{"formula": "tetragonal AgSrZn", "sg": "P4/nmm, No. 129", "xc": "PET-MAD-S 1.6 (machine-learned potential)", "stiffness matrix element C44 [GPa]": 21.96, "νH": 0.308, "longitudinal sound speed in the polycrystalline material [km s⁻¹]": 3.176, "transverse sound velocity vt of the polycrystalline aggregate [km s⁻¹]": 1.673, "Debye temperature (elastic) [K]": 188.1}
{"formula": "tetragonal Al2LaPt2", "sg": "P4/mmm, No. 123", "xc": "MACE-MPA-0 (machine-learned potential)", "stiffness matrix element C44 [GPa]": 50.04, "νH": 0.324, "longitudinal sound speed in the polycrystalline material [km s⁻¹]": 4.236, "transverse sound velocity vt of the polycrystalline aggregate [km s⁻¹]": 2.161, "Debye temperature (elastic) [K]": 265.9}
{"formula": "trigonal Cd5Cu", "sg": "P-3m1, No. 164", "xc": "PET-MAD-S 1.6 (machine-learned potential)", "stiffness matrix element C44 [GPa]": 12.84, "νH": 0.436, "longitudinal sound speed in the polycrystalline material [km s⁻¹]": 2.630, "transverse sound velocity vt of the polycrystalline aggregate [km s⁻¹]": 0.885, "Debye temperature (elastic) [K]": 111.1}
{"formula": "rhombohedral Br6Cs2HgSn", "sg": "R-3, No. 148", "xc": "MACE-MPA-0+D3(BJ) (machine-learned potential)", "stiffness matrix element C44 [GPa]": 8.59, "νH": 0.379, "longitudinal sound speed in the polycrystalline material [km s⁻¹]": 2.648, "transverse sound velocity vt of the polycrystalline aggregate [km s⁻¹]": 1.168, "Debye temperature (elastic) [K]": 117.7}
{"formula": "tetragonal Ge2HfNb2Ti", "sg": "I4mm, No. 107", "xc": "PET-MAD-S 1.6 (machine-learned potential)", "stiffness matrix element C44 [GPa]": 60.29, "νH": 0.376}
{"formula": "tetragonal GaPdRuZr", "sg": "I-4m2, No. 119", "xc": "PET-OMat-S (machine-learned potential)", "stiffness matrix element C44 [GPa]": 70.86, "νH": 0.351, "longitudinal sound speed in the polycrystalline material [km s⁻¹]": 5.045, "transverse sound velocity vt of the polycrystalline aggregate [km s⁻¹]": 2.420, "Debye temperature (elastic) [K]": 320.6}
{"formula": "tetragonal Al4SrY", "sg": "I-4m2, No. 119", "xc": "SevenNet-0 (machine-learned potential)", "stiffness matrix element C44 [GPa]": 21.54, "νH": 0.345, "longitudinal sound speed in the polycrystalline material [km s⁻¹]": 4.823, "transverse sound velocity vt of the polycrystalline aggregate [km s⁻¹]": 2.349, "Debye temperature (elastic) [K]": 269.6}
{"formula": "trigonal CPSb2Ta4", "sg": "P-3m1, No. 164", "xc": "PET-OMat-S (machine-learned potential)", "stiffness matrix element C44 [GPa]": 100.3, "νH": 0.334, "longitudinal sound speed in the polycrystalline material [km s⁻¹]": 4.532, "transverse sound velocity vt of the polycrystalline aggregate [km s⁻¹]": 2.265, "Debye temperature (elastic) [K]": 291.3}